hydrogen interstitial (H_i) in amorphous Sn-Zn oxide with Sn:Zn = 1:2, realization no. 4 of the 154-atom cell / r2SCAN + transition-state theory (remark: a learned potential made the glass; not checked against measurements) / isotope ratio of diffusion coefficients DH/DD at T = 100 °C: 2.9 / isotope ratio of diffusion coefficients DH/DD at T = 200 °C: 2.3 / isotope ratio of diffusion coefficients DH/DD at T = 300 °C: 2.0 / isotope ratio of diffusion coefficients DH/DD at T = 400 °C: 1.8
H_i in a-In-Si-Zn-O (In:Si:Zn = 3:1:2), realization no. 3 of the 145-atom cell / r2SCAN + transition-state theory (remark: a learned potential made the glass; not checked against measurements) / isotope ratio of diffusion coefficients DH/DD at T = 100 °C: 1.4 / isotope ratio of diffusion coefficients DH/DD at T = 200 °C: 1.3 / isotope ratio of diffusion coefficients DH/DD at T = 300 °C: 1.3 / isotope ratio of diffusion coefficients DH/DD at T = 400 °C: 1.3
hydrogen interstitial (H_i) in amorphous In-Ga oxide with In:Ga = 2:1, realization no. 5 of the 180-atom cell / r2SCAN + transition-state theory (remark: a learned potential made the glass; not checked against measurements) / isotope ratio of diffusion coefficients DH/DD at T = 100 °C: 1.5 / isotope ratio of diffusion coefficients DH/DD at T = 200 °C: 1.5